DFT results

Crystal & Space group & System & Functional & Remark & Result \\
\hline
Cd2 Hg1 S4 Zn1 & R3m & +3% uniaxial strain parallel to [11̄00] & DFT-r2SCAN & without LO-TO splitting & highest-frequency Γ mode without LO–TO splitting 320 1/cm \\
O6 Sc2 Zn3 & R3m & - & DFT-r2SCAN & - & formation energy per atom -2.56 eV per atom \\
As1 Cd2 P3 Sn2 & C2 & - & PET-MAD-S 1.6 (machine-learned potential) & - & formation energy per atom -0.19 eV per atom \\
Cd3 O4 Zn1 & P4̄3m & (110) plane strained biaxially by +0.5% & DFT-HSE06 & without LO-TO splitting & highest-frequency Γ mode without LO–TO splitting 507 1/cm \\
Al1 Cu1 Ru1 & P4/nmm & - & DFT-HSE06 & - & density of states within about 0.2 eV of the Fermi energy 0.418 states/eV per atom \\
In1 Sc1 Se2 & P6₃/mmc & - & HSE03 & - & computed bandgap energy 0.44 eV \\
Ba1 H1 N1 Sr1 & R3m & - & DFT-PBEsol & - & formation energy per atom -0.65 eV per atom \\
Sr4AgAs & P2/m & - & rVV10 & - & formation energy per atom -0.49 eV per atom \\
Cd1 Hg1 Se4 Zn2 & P4̄2m & - & DD-RSH-CAM & - & computed direct band gap 1.613 eV \\
Bi1 Ca2 Na2 Sb1 & P4mm & - & SCAN & doubtful & hole effective mass (harmonic mean over directions) 1.288 m_0 \\
ZrCuGaSn & P-1 & - & DFT-HSE06 & - & density of states within about 0.4 eV of the Fermi energy 0.288 states/eV per atom \\
HfNb3S6Te2 & P3m1 & - & r²SCAN+D3(BJ) & - & density of states within about 0.4 eV of the Fermi energy 0.593 states/eV per atom \\